Simulation summary

With harmonic transition-state theory on RPBE//rev-vdW-DF2, we obtain for AlH2Cl* dissociation to AlH2* + Cl* on the Al3Sc(111) surface exposing both Al and Sc (remark: the saddle has no imaginary mode on a rigid slab) a lg(k_fwd/s⁻¹) at 200 °C of 10.5, a lg(k_fwd/s⁻¹) at 300 °C of 10.8, a lg(k_fwd/s⁻¹) at 400 °C of 11.1, a log10 of the reverse reaction rate per site in s⁻¹ at unit coverages and 300 °C of 9.6 and a log10 γ at 300 °C, γ = reaction probability per gas-surface collision of 0.0. Calculations on the reaction HCl(g) → HCl(surface, split or whole) on HCl-treated amorphous HfO2 (bare before treatment, 5.0 HCl/nm² adsorbed) (cell area 1.20 nm²) with r2SCAN+rVV10 (remark: not checked against measurements; a rebuilt layer, which a real surface needn't reach; one patch of a glass that a learned potential made) yield an avg. reaction energy, zero to current coverage of -1.73 eV and an avg. reaction energy, initial coverage 2.5 nm⁻², final coverage as stated of -1.37 eV. With transition-state theory on optB88-vdW//r2SCAN+rVV10, we obtain for tetrakis(dimethylamido)hafnium adsorbed on a full inhibitor layer of bis(dimethylamino)dimethylsilane (bound by SiMe2(NMe2)2 → SiC4H12N* + C2H6N*; 1.3 per nm²), less one molecule per cell, on bare W(110) surface (supercell area of 1.48 nm²) (remark: not checked against measurements; with estimated vibrations) an Arrhenius Ea for molecular desorption at 250 °C of 2.19 eV, a log10 of the molecular desorption rate constant in s⁻¹ at 150 °C of -2.5, a log10 of the molecular desorption rate constant in s⁻¹ at 250 °C of 2.5 and a log10 of the molecular desorption rate constant in s⁻¹ at 350 °C of 5.9. With ωB97X-D3(BJ), we obtain for gaseous ScCl3(NH3)⁺ (doublet, cation of: amminetrichloroscandium) a vibrational zero-point energy of 1.149 eV, a harmonic frequency of the softest vibrational mode of 38 cm⁻¹ and a highest normal-mode frequency (harmonic) of 3542 cm⁻¹.